Computed values

a-SiO₂ with 4.1 OH/nm², reaction O-H* + (O)2MoCl3* → (O)3MoCl2* + HCl (later ligand exchange; following O-H* + MoCl5 → O-MoCl4* + HCl and then O-H* + O-MoCl4* → (O)2MoCl3* + HCl; the grafted Mo is bonded to two O of the surface), 1.45 nm² cell by transition-state theory on HSE06-D3(BJ)//r²SCAN+rVV10 with a ωB97M-V cluster correction (remark: r2SCAN+rVV10 missed its lab check on barriers; one patch of a glass that a learned potential made; the products lie above the transition state) → log10 k (k in s⁻¹) at 100 °C -0.6, log10 k (k in s⁻¹) at 200 °C 2.0, log10 k (k in s⁻¹) at 300 °C 3.6, log10 k (k in s⁻¹) at 400 °C 4.8